Cs<sub>6</sub>IBr<sub>5</sub> (No. 12) / r²SCAN+rVV10 / formation energy relative to the convex hull: 46 meV/atom / cohesive energy per atom: 3.10 eV/atom / crystal density: 3.77 g/cm^3 / formation enthalpy with spin-orbit coupling: -1.967 eV/atom
Pd<sub>4</sub>V<sub>3</sub> (No. 191) / r2SCAN meta-GGA / interband part of Im ε(ω) at a photon energy of 0.5 eV: 83 / interband part of Im ε(ω) at a photon energy of 0.75 eV: 50 / interband part of Im ε(ω) at a photon energy of 1 eV: 46 / interband part of Im ε(ω) at a photon energy of 1.25 eV: 36 / interband part of Im ε(ω) at a photon energy of 1.5 eV: 40 / interband part of Im ε(ω) at a photon energy of 2 eV: 25
MgFeGe (P4/nmm) / r2SCAN meta-GGA (remark: metallic, and in good metals electrons carry most of the heat) / B/G: 1.88 / longitudinal acoustic velocity: 5.31 km/s / transverse acoustic velocity: 2.96 km/s / average sound velocity: 3.30 km/s / Debye characteristic temperature: 389 K / minimum lattice thermal conductivity κ<sub>min</sub>: 0.98 W m⁻¹ K⁻¹
ordered Hf<sub>0.25</sub>Zr<sub>0.75</sub>V<sub>2</sub> (No. 160) / r2SCAN meta-GGA / N(E<sub>F</sub>) with SOC: 1.46 per eV per atom / E<sub>coh</sub> with spin-orbit coupling: 4.93 eV/atom
Al<sub>5</sub>Ir<sub>4</sub>Rh (No. 123) / r2SCAN meta-GGA / ε′(633 nm): 1.7 / Im(ε) at 633 nm: 15
Ca2Au3Ga2 (Cmcm) / r2SCAN meta-GGA / average net Bader charge per Ca atom: 1.44 e / average net Bader charge per Au atom: -1.15 e / average net Bader charge per Ga atom: 0.28 e
Ba<sub>3</sub>Si<sub>4</sub> (No. 71) / r2SCAN meta-GGA / atomic volume: 28.6 Å³ per atom
ordered BaGa<sub>0.5</sub>Al<sub>3.5</sub> (No. 115) / r2SCAN meta-GGA / ε′(633 nm): 4.0 / Im(ε) at 633 nm: 33
SnLa<sub>5</sub>Sb<sub>4</sub> (No. 87) / r²SCAN+rVV10 / N(E<sub>F</sub>) with SOC: 0.46 per eV per atom
Mg4RhPtGe2 (P-6m2) / r2SCAN meta-GGA / shear modulus G: 59.6 GPa / Young's modulus (Y): 149 GPa / Poisson's ratio (μ): 0.25 / crystal density: 6.44 g/cm^3 / modulus of hydrostatic compression: 94.1 GPa / elastic anisotropy index Aᵁ: 0.29
GaCoNd (No. 62) / r2SCAN meta-GGA (remark: 4f levels left out) / computed band-gap energy: 0.00 eV
ZnHfGe (No. 129) / r2SCAN meta-GGA / interband part of Im ε(ω) at a photon energy of 3 eV: 19 / interband part of Im ε(ω) at a photon energy of 5 eV: 14
Y<sub>6</sub>Si<sub>2</sub>AsS<sub>3</sub> (No. 12) / r2SCAN meta-GGA / yttrium 4d density of states at the Fermi energy per eV per yttrium atom: 0.26 / silicon 3p density of states at the Fermi energy per eV per silicon atom: 0.12 / arsenic 4s density of states at the Fermi energy per eV per arsenic atom: 0.001 / arsenic 4p density of states at the Fermi energy per eV per arsenic atom: 0.055 / sulfur 3p density of states at the Fermi energy per eV per sulfur atom: 0.040
InTl<sub>4</sub>Cl<sub>5</sub> (No. 79) / HSE06 hybrid DFT / computed direct gap E<sub>g</sub>^dir: 2.83 eV / computed band gap including spin-orbit coupling: 2.67 eV / computed min. direct gap (incl. SOC): 2.67 eV
Ga<sub>12</sub>InAg<sub>6</sub> (No. 166) / r2SCAN meta-GGA / electron occupation of the 4s subshell per gallium atom: 1.2 / gallium 4s band centre (filled states only, Fermi level at zero): -6.10 eV / electron occupation of the 4p subshell per gallium atom: 2.1 / gallium 4p band centre (filled states only, Fermi level at zero): -3.75 eV
WMgCa<sub>2</sub>O<sub>6</sub> (No. 14) / r2SCAN meta-GGA / pressure derivative of the band gap: 11.5 meV/GPa / computed hydrostatic deformation potential of the gap (dE_g/dlnV): -1.73 eV / computed slope of the minimum direct gap vs. ln(V/V<sub>0</sub>): -0.84 eV / modulus of hydrostatic compression: 150 GPa
Pr3RuI3 (P2_1/m) / HSE06 hybrid DFT (remark: 4f levels left out) / computed band-gap energy: 0.17 eV
IrBa<sub>2</sub>O<sub>6</sub> (No. 186) / r2SCAN meta-GGA / DOS at E<sub>F</sub>: 0.38 per eV per atom
Sn<sub>2</sub>Rh<sub>2</sub>La (No. 139) / r2SCAN meta-GGA / main component V<sub>zz</sub> of the EFG tensor at Sn: 8.53 ×10²¹ V/m² / quadrupole asymmetry parameter for tin: 0.00
Fe<sub>2</sub>ScB<sub>2</sub>C (No. 139) / r2SCAN meta-GGA / interband part of Im ε(ω) at a photon energy of 0.5 eV: 39 / interband part of Im ε(ω) at a photon energy of 0.75 eV: 38 / interband part of Im ε(ω) at a photon energy of 1 eV: 35 / interband part of Im ε(ω) at a photon energy of 1.25 eV: 31 / interband part of Im ε(ω) at a photon energy of 1.5 eV: 30 / interband part of Im ε(ω) at a photon energy of 2 eV: 22
Y3Al (P63/mmc) / r2SCAN meta-GGA / wavelength of the dip in R(λ): 390 nm / minimum reflectance of the dip: 45 %
Hf<sub>3</sub>Sb (No. 82) / r2SCAN meta-GGA / shear modulus G: 56.4 GPa / Young's modulus (Y): 147 GPa / Poisson's ratio (μ): 0.30 / crystal density: 12.3 g/cm^3 / modulus of hydrostatic compression: 122 GPa / elastic anisotropy index Aᵁ: 0.15 [experiment: density 12.37 g/cm³ (Fe3P type, X-ray density, X-ray powder diffraction)]
BaRb<sub>2</sub>P<sub>2</sub>O<sub>6</sub> (No. 12) / r2SCAN meta-GGA / magnitude of the Ba quadrupole coupling constant: 20.3 MHz / highest Ba NQR frequency: 10.3 MHz / main component V<sub>zz</sub> of the EFG tensor at P: -0.64 ×10²¹ V/m² / quadrupole asymmetry parameter for phosphorus: 0.37
V<sub>4</sub>MnSe<sub>8</sub> (No. 216) / r2SCAN meta-GGA / saturation magnetic polarisation J<sub>s</sub>: 0.46 T
NaSr2RuO6 (P21/c) / r2SCAN meta-GGA / magnetization M: 0.10 μB per atom
Al<sub>3</sub>CoSc (No. 62) / r2SCAN meta-GGA / scandium 3d density of states at the Fermi energy per eV per scandium atom: 0.58 / cobalt 3d density of states at the Fermi energy per eV per cobalt atom: 0.65 / aluminum 3p density of states at the Fermi energy per eV per aluminum atom: 0.23
Fe3Ni20B6 (Fm-3m) / r2SCAN meta-GGA / main component V<sub>zz</sub> of the EFG tensor at B: 0.26 ×10²¹ V/m² / quadrupole asymmetry parameter for boron: 0.00 / magnitude of the B quadrupole coupling constant: 0.251 MHz / highest B NQR frequency: 0.126 MHz
Eu<sub>2</sub>Cs<sub>3</sub>I<sub>2</sub>Br<sub>5</sub> (No. 139) / r²SCAN+rVV10 / formation energy relative to the convex hull: 30 meV/atom / cohesive energy per atom: 3.55 eV/atom / crystal density: 4.31 g/cm^3 / formation enthalpy with spin-orbit coupling: -2.089 eV/atom
TaRhCu (Imm2) / r2SCAN meta-GGA / Rh–Cu nearest-neighbor distance: 2.67 Å / Ta–Rh nearest-neighbor distance: 2.69 Å
LiP<sub>4</sub>N<sub>7</sub> (No. 15) / r²SCAN shifted to the HSE06 gap / long-wavelength refractive index: 1.99 / high-frequency dielectric constant: 3.96 / index of refraction at 589 nm: 2.02 / birefringence Δn at long wavelengths: 0.051 / Δn at 589 nm: 0.056 / Abbe coefficient: 47
C<sub>17</sub>H<sub>12</sub>BrN<sub>3</sub>O<sub>6</sub> (No. 2) / r²SCAN+rVV10 / formation energy relative to the convex hull: 497 meV/atom / cohesive energy per atom: 4.98 eV/atom / crystal density: 1.82 g/cm^3
In<sub>9</sub>Sc<sub>2</sub>Ca (No. 123) / r2SCAN meta-GGA / mean imaginary part of the interband dielectric function from 800 to 2500 nm: 50